First-principles data

Q: What does r2SCAN+rVV10 give for the coincidence interface of B20 CoSi(001) with two sheets of graphene (matched at 4:15 surface cells, rotated by 15°, graphene strained by 0.8% and -3%) (remark: an idealized interface; the interface was relaxed in a higher electronic state)?
A: The shortest Co-C distance across the interface is 3.15 Å and the shortest Si-C distance across the interface is 3.19 Å.